aqueous oxidation of the Si-Si bond of SiH-Si at a corner of a ten-atom cage cut from silicon and capped with H, as on a (111) face (a cluster model of silicon) by peracetic acid with HF, multi-step oxidation pathway, 3 extra explicit waters, 1 mol L⁻¹ pre-associated etchant
functional: ωB97M-V/SMD//B3LYP-D4
remark: this method missed its lab check; in ωB97M-V/SMD it lies below a neighboring minimum, so is no barrier from that side
ΔG‡(TS1) vs. separated reactants (Si–O formation + H transfer, 25 °C): 103.3 kJ/mol